Q: What does WC give for Ba3MgNb2O9 (P-3m1) (at 5 GPa)?
A: The hole conductivity effective mass (directional harmonic mean) is 1.181 m0.

Task: estimate the DFT-PBE result for Gd2SeP (No. 166) (+1.5% isotropic strain within the (0001) plane).
Answer: ⟨vF⟩ 3.862 10⁵ m/s and maximum site-projected spin moment 6.928 Bohr magnetons